Calculated properties

[r2SCAN] Nd2Zr3O9 in P-1: heat of formation = -3.7 eV/atom